Calculated properties

Q: What does PBE0-D3(BJ) give for gaseous Te(tBu)2?
A: The molecular dipole is 1.53 D, the HOMO level is -5.56 eV, the theoretical E_LUMO − E_HOMO is 5.30 eV, the E_ZPVE is 637.7 kJ mol⁻¹, the standard molar entropy at 298 K is 459 J/(mol K) and the ω of the strongest IR band (harmonic) is 3023 cm⁻¹.

Task: estimate the scalar-relativistic r2SCAN result for an isolated system of one neutral hydrogen atom and one neutral iridium atom (lowest state found, a positive value means Ir is the positive end of the dipole).
Answer: electric dipole moment at an internuclear distance of 0.7 Å 0.53 D, electric dipole moment at an internuclear distance of 0.8 Å 0.63 D, electric dipole moment at an internuclear distance of 0.9 Å 0.66 D, electric dipole moment at an internuclear distance of 1 Å 0.80 D, electric dipole moment at an internuclear distance of 1.1 Å 0.92 D and electric dipole moment at an internuclear distance of 1.2 Å 1.02 D

Task: estimate the PBE0-D3(BJ) result for gaseous NbF4Br.
Answer: molecular dipole 1.24 D, HOMO level -9.79 eV, theoretical E_LUMO − E_HOMO 6.17 eV, E_ZPVE 26.3 kJ mol⁻¹, standard molar entropy at 298 K 375 J/(mol K) and ω of the strongest IR band (harmonic) 728 cm⁻¹

Task: estimate the scalar-relativistic r2SCAN result for an isolated system of one neutral strontium atom and one neutral technetium atom (lowest state found, a positive value means Tc is the positive end of the dipole).
Answer: electric dipole moment at an internuclear distance of 2.2 Å -4.32 D and electric dipole moment at an internuclear distance of 2.4 Å -3.72 D

Task: estimate the scalar-relativistic r2SCAN result for an isolated pair of neutral O and Mg atoms (lowest electronic state found, positive if the Mg end is positive).
Answer: electric dipole moment at an internuclear distance of 0.07 Å 4.14 D, electric dipole moment at an internuclear distance of 0.1 Å 3.59 D, electric dipole moment at an internuclear distance of 0.125 Å 2.06 D, electric dipole moment at an internuclear distance of 0.15 Å -0.68 D, electric dipole moment at an internuclear distance of 0.2 Å -1.13 D and electric dipole moment at an internuclear distance of 0.25 Å -0.82 D

Q: What does PBE0-D3(BJ) give for gaseous [ZrI4]2?
A: The molecular dipole is 1.20 D, the HOMO level is -7.48 eV, the theoretical E_LUMO − E_HOMO is 3.68 eV, the E_ZPVE is 15.6 kJ mol⁻¹, the standard molar entropy at 298 K is 680 J/(mol K) and the ω of the strongest IR band (harmonic) is 242 cm⁻¹.

Q: What does scalar-relativistic r2SCAN give for an isolated system of one neutral antimony atom and one neutral iodine atom (lowest state found, a positive value means I is the positive end of the dipole)?
A: The electric dipole moment at an internuclear distance of 2.4 Å is -0.07 D.

Q: What does PBE0-D3(BJ) give for gaseous BiCl2(NH2)?
A: The molecular dipole is 2.73 D, the HOMO level is -7.99 eV, the theoretical E_LUMO − E_HOMO is 6.08 eV, the E_ZPVE is 70.6 kJ mol⁻¹, the standard molar entropy at 298 K is 366 J/(mol K) and the ω of the strongest IR band (harmonic) is 537 cm⁻¹.

Q: What does ωB97M-V without VV10//ωB97X-D3(BJ) give for gaseous GeF4(py) (name: tetrafluoro(pyridine)germanium)?
A: The μ_tot is 8.85 D.

Q: What does ωB97X-D3(BJ) give for gaseous MoH(CH3O)Cp(CO)(NO)?
A: The μ_tot is 2.86 D.

Q: What does ωB97M-V without VV10//ωB97X-D3(BJ) give for gaseous BCl2(Me-amd) (name: dichloro(N,N'-dimethylacetamidinato)borane)?
A: The μ_tot is 6.51 D.

Q: What does rev-vdW-DF2 give for gaseous Al2(C7H10F6NO2)2(Me)4 (C7H10F6NO2 has SMILES COCCNCC([O-])(C(F)(F)F)C(F)(F)F) (from the crystal with space group P21/c, 2 formula units per primitive cell, hypothetical packing copied from the In analogue)?
A: The total dipole moment μ_tot is 2.56 D, the lowest harmonic frequency ω_min is 16 cm⁻¹, the Al-O bond length (avg.) is 2.001 Å, the Al-C bond length (avg.) is 1.985 Å and the Al-N bond length (avg.) is 2.206 Å.